DFT results

| formula | symmetry | system | functional | remark | result |
|---|---|---|---|---|---|
| lutetium-doped wurtzite Al₀.₆₇Sc₀.₃₃N (2.08% of cation sites) | - | stress-free, one quasi-random Al31Sc16LuN48 cell, single domain | r2SCAN+rVV10 | this method missed its lab check | piezoelectric coefficient d33 24.3 pm/V; piezoelectric coefficient d31 -8.8 pm/V; piezoelectric coefficient d15 -2.3 pm/V; thin-film piezoelectric coefficient d33,f along c, substrate-clamped 12.62 pm/V |
| the reaction Ni(CH2CHCH2)2(g) + 6 SiH2I2(g) → NiSi2(s) + 4 SiHI3(g) + 2 CH3CHCH2(g) + 3 H2(g) | - | - | CCSD(T) with measured sublimation enthalpies and rev-vdW-DF2's formation energy of the solid | - | ΔH(298 K) of reaction -3.02 eV |
| Al | Fm-3m | jump of one solute Ag atom into a neighboring Al vacancy, 2.83 Å jump with fractional vector 0, 0.5, 0.5 | PBEsol + a wind-force scattering model | the same calculation in r2SCAN missed its lab check | electron-wind coefficient K = Z*_wind ρ for current along the jump (negative for a push along the electron flow) -91 μΩ-cm |
| reaction Al(CH2CHCH2)(N(CH3)2)* → Al(N(CH3)2)* + CH2CHCH2* on Al/Ni-terminated NiAl(110) | - | - | optB88-vdW//rev-vdW-DF2 | the same calculation in rev-vdW-DF2 missed its lab check | forward activation barrier from the adsorbed reactant 1.04 eV |
| the reaction TiBr4* + AlH3* → AlH3Br* + TiBr3* on Al-terminated Al3Ti(110) | - | - | harmonic transition-state theory on optB88-vdW//rev-vdW-DF2 | the same calculation in rev-vdW-DF2 missed its lab check on barriers; the program warned about an electronic state | log10(k_f/s⁻¹) at 200 °C, per site at unit coverages 7.0; log10(k_f/s⁻¹) at 300 °C, per site at unit coverages 8.0; log10(k_f/s⁻¹) at 400 °C, per site at unit coverages 8.6; log10 k_b (s⁻¹ per site, unit coverages) at 300 °C 8.4 |
| scission of the Si-N bond of Si(NHSiH₃)F₂-NHSiH₃ (a Si3N4 model cluster) by HF₂⁻ in aqueous solution | - | 3 further explicit waters, etchant at 1 mol/L, associative path | ωB97M-V/C-PCM//B3LYP-D4 | this method missed its lab check; ωB97M-V's Si-N barriers are far below those from measured etch rates | activation free energy at 25 °C (largest rise from the reactants or any earlier minimum) 35.7 kJ/mol; log10 of the per-bond transition state theory rate in s⁻¹ at 25 °C in 1 M etchant 6.5 |
| O vacancy near the interface of amorphous HfO₂ on single-layer WSe₂ | - | 2.0 Å into the amorphous HfO2 from interface 1, total charge 0, reaction: the O vacancy + H2 → 2 H on its cations | HSE06+D3(BJ) | one path at one site in one model; the H2 is bound to the site; not checked against measurements | final-state energy relative to the isolated neutral site and gas-phase H₂ -2.00 eV |
| bare Ru(0001) | - | surface Ru atom (bonded to 9 Ru, and to Cl of the adsorbate; level with the adsorbate-free surface's top heavy atom; one of 7 alike) beside reacted Si2Cl6 (split into ClSi (on Ru), 3 × Cl (on Ru) and Cl2Si (on Ru)), coverage 0.99 per nm² | r2SCAN+rVV10 | other products may be lower | shortest Ru–Ru bond 2.56 angstrom; largest bonded Ru–Ru distance 2.73 angstrom; bond length between surface Ru and adsorbate Cl 2.46 angstrom |